{"compound": "hexagonal molybdenum ditelluride", "method": "rev-vdW-DF2", "lowest ω_opt(Γ) (< 0 if imaginary) [cm⁻¹]": 24.60}
{"compound": "CuZnSn2O6", "space_group": "R3", "method": "SevenNet-0 (machine-learned potential)", "lowest ω_opt(Γ) (< 0 if imaginary) [cm⁻¹]": 67.45}
{"compound": "indium gallium antimonide (In3GaSb4)", "space_group": "P-43m", "method": "DFT-LDA", "remark": "doubtful", "lowest ω_opt(Γ) (< 0 if imaginary) [cm⁻¹]": 40.05}
{"compound": "HfSi", "space_group": "Cmmm", "method": "PET-OMat-S (machine-learned potential)", "remark": "doubtful: it relaxed to a cell whose proportions differ from the given one's by over 8%", "lowest ω_opt(Γ) (< 0 if imaginary) [cm⁻¹]": 131.7}
{"compound": "Cd2SSe", "space_group": "P3m1", "system": "+2.25% biaxial strain in the (0001) plane", "method": "SevenNet-l3i5 (machine-learned potential)", "lowest ω_opt(Γ) (< 0 if imaginary) [cm⁻¹]": 39.57}
{"compound": "tetragonal tin monoxide", "system": "under biaxial strain of +1.2% in the (001) plane", "method": "r2SCAN+D3(BJ)", "lowest ω_opt(Γ) (< 0 if imaginary) [cm⁻¹]": 112.7}
{"compound": "NiAs-type scandium monotelluride", "space_group": "P6_3/mmc", "system": "under biaxial strain of +2% in the (0001) plane", "method": "DFT (PBE)", "lowest ω_opt(Γ) (< 0 if imaginary) [cm⁻¹]": 116.7}
{"compound": "WZ indium phosphide", "system": "uniaxial strain ε = +4.5% along [0001]", "method": "DFT (PBE)", "lowest ω_opt(Γ) (< 0 if imaginary) [cm⁻¹]": 55.75}
{"compound": "Zn7S3Se2Te2", "space_group": "Imm2", "method": "SevenNet-l3i5 (machine-learned potential)", "lowest ω_opt(Γ) (< 0 if imaginary) [cm⁻¹]": 33.67}
{"compound": "GeSi3", "space_group": "R3m", "system": "at p = 1.5 GPa", "method": "DFT (PBE)", "lowest ω_opt(Γ) (< 0 if imaginary) [cm⁻¹]": 91.63}
{"compound": "bismuth oxyselenide (Bi2O2Se)", "space_group": "I4/mmm", "method": "MS2", "lowest ω_opt(Γ) (< 0 if imaginary) [cm⁻¹]": 55.08}
{"compound": "delafossite copper indium oxide", "system": "under biaxial strain of +1% in the (10-10) plane", "method": "r2SCAN meta-GGA", "lowest ω_opt(Γ) (< 0 if imaginary) [cm⁻¹]": 120.3}
{"compound": "antifluorite lithium selenide", "space_group": "Fm-3m", "method": "RPBE+D3", "lowest ω_opt(Γ) (< 0 if imaginary) [cm⁻¹]": 286.8, "mean electronic dielectric constant ε∞": 4.317, "long-wavelength index of refraction (isotropic average)": 2.078, "birefringence (ne − no)": 0.000}
{"compound": "V4C3Si", "space_group": "P63/mmc", "system": "on the lattice of Nb4C3Si", "method": "PET-MAD-S 1.6 (machine-learned potential)", "lowest ω_opt(Γ) (< 0 if imaginary) [cm⁻¹]": 30.43}
{"compound": "PbCu2PAs", "space_group": "P4mm", "method": "PET-OMAD-S (machine-learned potential)", "lowest ω_opt(Γ) (< 0 if imaginary) [cm⁻¹]": 49.86}
{"compound": "lithium tin nitride (Li2SnN2)", "space_group": "P-3m1", "system": "uniaxial strain ε = +1% along [0001]", "method": "DFT (PBEsol)", "lowest ω_opt(Γ) (< 0 if imaginary) [cm⁻¹]": 252.9, "mean electronic dielectric constant ε∞": 6.281, "long-wavelength index of refraction (isotropic average)": 2.506, "birefringence (ne − no)": -0.291}
{"compound": "SrCaZr2O6", "space_group": "P4/mmm", "method": "MACE-MPA-0 (machine-learned potential)", "lowest ω_opt(Γ) (< 0 if imaginary) [cm⁻¹]": -144.2}
{"compound": "Mo2SeTe3", "space_group": "P3m1", "system": "uniaxial strain ε = -2% along [0001]", "method": "rVV10", "lowest ω_opt(Γ) (< 0 if imaginary) [cm⁻¹]": 26.33}
{"compound": "TiWCN", "space_group": "P2/m", "method": "PET-OMat-S (machine-learned potential)", "lowest ω_opt(Γ) (< 0 if imaginary) [cm⁻¹]": 125.4}
{"compound": "K3ClBr2", "space_group": "P-6m2", "method": "PET-OMat-S (machine-learned potential)", "lowest ω_opt(Γ) (< 0 if imaginary) [cm⁻¹]": 41.08}
{"compound": "hcp Al", "space_group": "P63/mmc", "method": "DFT (PBE)", "lowest ω_opt(Γ) (< 0 if imaginary) [cm⁻¹]": 140.4}
{"compound": "aluminum indium gallium arsenide (Al2InGa3As6)", "space_group": "P31m", "system": "under biaxial strain of -0.8% in the (0001) plane", "method": "DFT (PBEsol)", "lowest ω_opt(Γ) (< 0 if imaginary) [cm⁻¹]": 52.12}
{"compound": "SnHfAl2Cu2O8", "space_group": "Imm2", "method": "SevenNet-l3i5 (machine-learned potential)", "lowest ω_opt(Γ) (< 0 if imaginary) [cm⁻¹]": 46.55}
{"compound": "manganese cobalt aluminum silicide (MnCoAlSi)", "space_group": "F-43m", "system": "uniaxial strain ε = +0.75% along [111]", "method": "PET-OMat-S (machine-learned potential)", "lowest ω_opt(Γ) (< 0 if imaginary) [cm⁻¹]": 234.8}